Computed values

compound & case & functional & remark & result \\
\hline
the reaction acac* → CH3C(O)CHC(CH2)O* + H* on Rh(211) & acac: acetylacetonate & harmonic transition-state theory on r2SCAN+rVV10//rev-vdW-DF2 & the same calculation in rev-vdW-DF2 missed its lab check on barriers; the slab's lower magnetic state isn't used & log10 k_fwd (s⁻¹) at 200 °C 8.1; log10 k_fwd (s⁻¹) at 300 °C 8.8; log10 k_fwd (s⁻¹) at 400 °C 9.3; lg(k_rev/s⁻¹) at 300 °C, site-normalised, unit coverages 5.9 \\
SiO2 & recoiling O atom, α-quartz structure, bonded to 2 Si, 180-atom cell at 0 K, kicked about 3° off the line of one of its bonds, away from that neighbour, 43° from pointing at a bonded neighbour, 109° from the c axis, on a line that passes 1.1 Å from the Si atom 1.2 Å ahead, one trajectory after a recoil of 18.8 eV & r2SCAN molecular dynamics & - & time at which the potential energy reaches its maximum 44.1 fs; PKA displacement magnitude Δr at maximum E_pot 2.67 Å; d_min(O–O) reached in the cell 1.74 Å; closest approach between any oxygen atom and any silicon atom in the cell 1.29 Å; d_min(Si–Si) reached in the cell 2.40 Å \\
amorphous SiCN:H with a hydrogen content of 21 at.% (simulation cell Si₄₆N₃₂C₂₆H₂₈) & reaction Si-H + HF → Si-F + H2 of one molecule with one Si-H bond, at one 1.49 Å bond picked for a low transition state, with the attacked Si bonded to 1 H, 1 N and 2 C, and the leaving H to 1 Si & rev-vdW-DF2 on r2SCAN+rVV10 geometries & not checked against measurements; the glass is a bond-switching model; other bonds change too; this glass's gap and easiest reactions may be those of defects & initial-state energy (molecule next to the bond) referenced to the free gas and the bare glass -0.29 eV \\
hexagonal boron nitride & H–H complex (Hᵢ–Hᵢ), at the measured lattice, charge -1, spin 1/2, about C2h symmetry, nucleus: N with 3 B at 1.44 to 1.45 Å, 3.49 Å from the atom with the most spin, mean of 2 alike & r2SCAN on HSE06 geometries & this charge is never the stable one; in a test radical the isotropic part was over 25% off the all-electron value & a_iso(¹⁴N) 0.15 MHz; b(¹⁴N) in A∥ = a + 2b 0.25 MHz \\